Calculated properties

According to rev-vdW-DF2, Ag₂CuSn in No. 6 (+0.8% uniaxial deformation along [010]) has an electronic density of states near the Fermi level (within about 0.4 eV) of 0.258 states/eV per atom.